Relaxed structures from a DFT study of CH3N(CH2)CH3 adsorbed on Al-terminated D023-ZrAl3(110)

They can include metastable forms and reference structures, such as a clean host or a free molecule. Learned potentials proposed many of the starting structures, and made any amorphous part.

A slab (Al66C3H8NZr18), relaxed in rev-vdW-DF2 with the first 48 atoms held:
96
Lattice="12.1265 0 0 -0.2084 12.1247 0 0 0 25" pbc="T T F"
Al 6.063 0 6
Al 0.993 1.01 6
Al 8.05 2.021 6
Al 2.979 3.031 6
Al 10.036 4.042 6
Al 4.966 5.052 6
Al -0.104 6.062 6
Al 6.952 7.073 6
Al 1.882 8.083 6
Al 8.938 9.094 6
Al 3.869 10.104 6
Al 10.925 11.114 6
Al 3.529 0.505 7.417
Zr 10.662 1.439 7.417
Zr 5.437 2.602 7.417
Al 0.444 3.537 7.417
Al 7.502 4.546 7.417
Zr 2.508 5.481 7.417
Zr 9.41 6.644 7.417
Al 4.416 7.579 7.417
Al 11.474 8.588 7.417
Zr 6.481 9.523 7.417
Zr 1.256 10.685 7.417
Al 8.389 11.62 7.417
Al 6.063 0 8.834
Al 0.993 1.01 8.834
Al 8.05 2.021 8.834
Al 2.979 3.031 8.834
Al 10.036 4.042 8.834
Al 4.966 5.052 8.834
Al -0.104 6.062 8.834
Al 6.952 7.073 8.834
Al 1.882 8.083 8.834
Al 8.938 9.094 8.834
Al 3.869 10.104 8.834
Al 10.925 11.114 8.834
Zr 3.451 0.581 10.25
Al 10.584 1.516 10.25
Al 5.515 2.525 10.25
Zr 0.522 3.46 10.25
Zr 7.423 4.623 10.25
Al 2.43 5.558 10.25
Al 9.488 6.567 10.25
Zr 4.495 7.502 10.25
Zr 11.396 8.665 10.25
Al 6.403 9.599 10.25
Al 1.334 10.608 10.25
Zr 8.467 11.543 10.25
Al 6.064 0.001 11.583
Al 8.051 2.022 11.581
Al 10.037 4.045 11.588
Al -0.103 6.064 11.584
Al 1.889 8.082 11.589
Al 3.873 10.106 11.586
Al 1.006 1.021 11.72
Al 2.963 3.015 11.726
Al 4.969 5.056 11.694
Al 6.936 7.062 11.729
Al 8.954 9.105 11.723
Al 10.915 11.102 11.721
Zr 10.653 1.453 13.046
Zr 5.444 2.592 13.044
Zr 6.483 9.543 13.035
Zr 2.502 5.488 13.05
Zr 9.419 6.641 13.051
Zr 1.272 10.672 13.051
Al 3.473 0.554 13.404
Al 0.501 3.477 13.41
Al 7.391 4.659 13.392
Al 4.52 7.487 13.353
Al 11.419 8.648 13.408
Al 8.456 11.567 13.408
Al 6.068 0 14.226
Al 8.05 2.035 14.222
Al 10.019 4.049 14.234
Al 12.021 6.062 14.228
Al 1.894 8.08 14.239
Al 3.887 10.086 14.235
Al 1.008 1.02 14.53
Al 2.96 3.001 14.53
Al 8.962 9.119 14.535
Al 10.919 11.106 14.531
Al 4.889 4.973 14.612
Al 7.019 7.154 14.685
H 7.298 4.451 16.431
N 5.418 5.418 16.549
C 6.083 6.771 16.47
H 5.287 7.53 16.537
H 5.96 3.416 17.011
C 6.395 4.424 17.056
H 3.495 6.145 17.055
H 6.731 6.896 17.358
H 3.793 4.442 17.505
C 4.242 5.445 17.453
H 6.666 4.673 18.097
H 4.554 5.765 18.462

A slab (Al66C3H8NZr18), relaxed in rev-vdW-DF2 with the first 48 atoms held:
96
Lattice="12.1265 0 0 -0.2084 12.1247 0 0 0 25" pbc="T T F"
Al 6.063 0 6
Al 0.993 1.01 6
Al 8.05 2.021 6
Al 2.979 3.031 6
Al 10.036 4.042 6
Al 4.966 5.052 6
Al -0.104 6.062 6
Al 6.952 7.073 6
Al 1.882 8.083 6
Al 8.938 9.094 6
Al 3.869 10.104 6
Al 10.925 11.114 6
Al 3.529 0.505 7.417
Zr 10.662 1.439 7.417
Zr 5.437 2.602 7.417
Al 0.444 3.537 7.417
Al 7.502 4.546 7.417
Zr 2.508 5.481 7.417
Zr 9.41 6.644 7.417
Al 4.416 7.579 7.417
Al 11.474 8.588 7.417
Zr 6.481 9.523 7.417
Zr 1.256 10.685 7.417
Al 8.389 11.62 7.417
Al 6.063 0 8.834
Al 0.993 1.01 8.834
Al 8.05 2.021 8.834
Al 2.979 3.031 8.834
Al 10.036 4.042 8.834
Al 4.966 5.052 8.834
Al -0.104 6.062 8.834
Al 6.952 7.073 8.834
Al 1.882 8.083 8.834
Al 8.938 9.094 8.834
Al 3.869 10.104 8.834
Al 10.925 11.114 8.834
Zr 3.451 0.581 10.25
Al 10.584 1.516 10.25
Al 5.515 2.525 10.25
Zr 0.522 3.46 10.25
Zr 7.423 4.623 10.25
Al 2.43 5.558 10.25
Al 9.488 6.567 10.25
Zr 4.495 7.502 10.25
Zr 11.396 8.665 10.25
Al 6.403 9.599 10.25
Al 1.334 10.608 10.25
Zr 8.467 11.543 10.25
Al 6.063 0.001 11.583
Al 8.05 2.019 11.581
Al 10.039 4.04 11.585
Al -0.104 6.063 11.584
Al 1.88 8.085 11.584
Al 3.866 10.104 11.583
Al 1.01 1.024 11.723
Al 2.977 3.029 11.711
Al 4.983 5.069 11.723
Al 6.937 7.058 11.724
Al 8.944 9.102 11.718
Al 10.912 11.102 11.706
Zr 10.669 1.428 13.038
Zr 5.454 2.597 13.044
Zr 2.501 5.499 13.045
Zr 9.42 6.627 13.047
Zr 6.462 9.535 13.047
Zr 1.249 10.682 13.022
Al 3.432 0.587 13.437
Al 7.441 4.609 13.415
Al 4.477 7.522 13.415
Al 0.525 3.454 13.454
Al 11.395 8.673 13.451
Al 8.474 11.544 13.454
Al 6.064 0.003 14.228
Al 8.066 2.015 14.222
Al 10.043 4.023 14.232
Al -0.103 6.065 14.228
Al 1.874 8.104 14.227
Al 3.844 10.118 14.229
Al 2.997 3.048 14.516
Al 4.981 5.069 14.541
Al 6.939 7.061 14.541
Al 8.924 9.081 14.519
Al 10.937 11.124 14.64
Al 0.996 1.043 14.727
C 0.7 0.285 16.617
N 11.379 11.537 16.64
H 10.319 1.103 16.655
H 1.358 11.759 16.81
H 0.284 9.72 16.959
C 10.455 0.172 17.222
H 9.325 11.7 17.152
H 0.634 1.01 17.447
H 10.684 9.693 17.425
C 11.602 10.3 17.425
H 10.667 0.41 18.279
H 11.88 10.551 18.463
